Computed values

lautite (CuAsS), (001) facet, 5.4 Å thick / PBE+D4 (remark: doubtful: it includes the strain energy of another functional's geometry) / surface energy 1.13 J/m2
CuAl2-type CrSb2 in I4/mcm, (101) surface, 8.6 Å film / PBE / surface energy 0.60 J/m2
Pb1 Tl1 in R$\bar{3}$m, No. 166, (11$\bar{2}$0) facet, 10.3 Å thick / LDA / surface energy 0.49 J/m2
As1 W1 in P6$_3$mc, No. 186, (10$\bar{1}$0) facet, 5.2 Å thick / r²SCAN+rVV10 (remark: doubtful: it includes the strain energy of another functional's geometry) / surface energy 0.74 J/m2
tetragonal WSi$_2$, (110) facet, 9.1 Å thick / PBEsol / surface energy 2.52 J/m2
Ag3 Ni1 in Pm$\bar{3}$m, No. 221, (111) facet, 4.6 Å thick / PBE / surface energy 0.89 J/m2
Ge2 Se1 Sn1 Te2 in Cm, No. 8, (010) facet, 4.2 Å thick / PW91 (remark: doubtful: it includes the strain energy of another functional's geometry) / surface energy 0.16 J/m2
NbGeSb in P4/nmm, (100) surface, 9.2 Å film / PBEsol / surface energy 1.66 J/m2
bcc Fe in Im$\bar{3}$m, No. 229, (111) facet, 8.2 Å thick / MACE-MPA-0 (machine-learned potential) / surface energy 2.72 J/m2; vs expt.: Fe (Im-3m): mean surface energy 1.95 J/m² (in ultra high vacuum or helium)
C1 Mo3 P2 in R32, No. 155, (10$\bar{1}$0) facet, 9.4 Å thick / PBEsol / surface energy 2.53 J/m2
Pt3 W1 in I4/mmm, No. 139, (100) facet, 5.9 Å thick / PET-OMAD-S (machine-learned potential) / surface energy 2.64 J/m2
TiTa in Cmmm, (010) surface, 4.6 Å film / MACE-MPA-0 (machine-learned potential) / surface energy 1.85 J/m2